[PET-MAD-S 1.6 (machine-learned potential)] GeSc2Se2Te2 (space group No. 44): formation energy = -1.13 eV atom⁻¹
[SevenNet-0 (machine-learned potential)] zinc blende boron phosphide: formation energy = -0.45 eV atom⁻¹; vs experiment: formation enthalpy -27.6 kcal/mol (cubic, 298 K)
[optB88-vdW] Mg3ZnTeSe3 (space group Imma) (remark: doubtful: it includes the strain energy of another functional's geometry): formation energy = -0.93 eV atom⁻¹
[MACE-MPA-0 (machine-learned potential)] HfSn2GeO8 (space group No. 47): formation energy = -2.23 eV atom⁻¹
[DFT-PBEsol] 6H-zinc sulfide: formation energy = -0.83 eV atom⁻¹; vs experiment: ZnS (zinc blende, F-43m): formation enthalpy -49.2 kcal/mol (298 K)
[DFT-PBE] ordered Na0.5Li0.5Ta0.5Nb0.5O3 (space group No. 146): formation energy = -2.62 eV atom⁻¹
[PBE+D3(BJ)] K8LiAlP4 (space group No. 12) (remark: doubtful: it includes the strain energy of another functional's geometry): formation energy = -0.34 eV atom⁻¹
[PBEsol+D3] ordered HgAl1.5In0.5Te4 (space group No. 5): formation energy = -0.32 eV atom⁻¹
[PBE+D3] Ga2AlInAs2BiSb (space group No. 6): formation energy = -0.19 eV atom⁻¹
[DFT-r2SCAN] Mg3Zn2CdO6 (space group No. 157): formation energy = -2.17 eV atom⁻¹
[DFT-PBE] ordered Hf0.25Ti0.75O2 (space group No. 65): formation energy = -3.15 eV atom⁻¹
[MACE-MPA-0 (machine-learned potential)] InGa2AsSb2 (space group No. 156): formation energy = -0.15 eV atom⁻¹
[DFT-PBE] ordered Sc0.6In0.2Ga0.2N (space group No. 8): formation energy = -1.04 eV atom⁻¹
[DFT-PBEsol] Rh2Sn (space group No. 62): formation energy = -0.38 eV atom⁻¹
[DFT-r2SCAN] HfZr2Ti3N6 (space group No. 12): formation energy = -1.93 eV atom⁻¹
[DFT-PBE] YAl3F12 (space group No. 229): formation energy = -3.66 eV atom⁻¹
[DFT-r2SCAN] ordered AlSb0.25As0.75 (space group No. 215): formation energy = -0.51 eV atom⁻¹
[DFT-PBE] GaAl3AsSb3 (space group R3m): formation energy = -0.22 eV atom⁻¹
[PBE+D3] ordered ZnTe0.25Se0.5S0.25 (space group No. 111) (remark: doubtful: it includes the strain energy of another functional's geometry): formation energy = -0.65 eV atom⁻¹
[DFT-PBE] ordered InP0.5Sb0.5 (space group No. 160) (remark: doubtful: it includes the strain energy of another functional's geometry): formation energy = -0.10 eV atom⁻¹
[rev-vdW-DF2] PbSnSe2Te (space group No. 160), 2D sheet, 1L: formation energy = -0.21 eV atom⁻¹
[PBE+D3(BJ)] TiSnS4 (space group P2/m), sheet, 1 layer: formation energy = -0.82 eV atom⁻¹
[DFT-PBE] WMo2AlN4 (space group No. 8): formation energy = -0.36 eV atom⁻¹
[PET-MAD-S 1.6 (machine-learned potential)] Ta2TiC3 (space group I4/mmm): formation energy = -0.88 eV atom⁻¹